Within r²SCAN+D3(BJ)-ATM, NaCa2TaO5 [#71] is found to have a mean electron effective mass of 1.58 electron masses. Within DFT-LDA, MnNi3Ga2 [P-3m1] (-1.5% biaxial strain in the (0001) plane) is found to have a net magnetic moment of 0.6 μB per atom. Within DFT (PBEsol), In4SnS3 [I4/mmm] is found to have a lowest optical phonon at the zone centre (negative if imaginary) of 10.77 cm⁻¹. Within DFT (PBEsol), MgMoN2 [P63/mmc] (+3% biaxial strain in the (0001) plane, other dimensions held) is found to have a theoretical band gap of 0.3 eV. Within r²SCAN+SOC, LaPdBi2 [P4/nmm] is found to have a density of states within about 0.2 eV of the Fermi level of 0.600 states/eV per atom. ordered Cs2.5Rb0.5AuBr2 [#5] was studied in DFT (PBEsol), where its shear modulus (Hill average) equals 5.45 GPa, its Young's modulus (Hill average) equals 14.15 GPa, its highest zone-centre vibration of the computed cell equals 81.80 cm⁻¹, its energy of mixing from Rb3AuBr2 and Cs3AuBr2 in the Immm structure equals 1.391 meV/atom, its Poisson's ratio (Hill average) equals 0.298 and its longitudinal speed of sound in a polycrystal equals 2.054 km/s. Within WC, HfN [P-62m] is found to have a density of states within about 0.2 eV of the Fermi level of 0.631 states/eV per atom. Within HSE06 hybrid DFT, Rh3Hg2Sb [#164] is found to have a volume of 17 Å³ per atom. Within SCAN0, MgAs2O6 [#162] is found to have a theoretical smallest direct gap of 6.392 eV. Within PET-OMat-S (machine-learned potential), Pb2Si [I-4m2] is found to have an elastic constant C44 of 10.80 GPa, a Poisson's ratio (Hill average) of 0.366, a longitudinal speed of sound in a polycrystal of 2.666 km/s, a transverse speed of sound in a polycrystal of 1.226 km/s and an elastic Debye temperature of 125.8 K. Within r2SCAN meta-GGA, MoVC [#65] is found to have a volume of 12 Å³ per atom. ordered AgFeTe0.5S1.5 [#5] was studied in r2SCAN meta-GGA (remark: not the ground state; doubtful), where its mean distance from the Fe site to its 4 nearest neighbours equals 2.194 Å.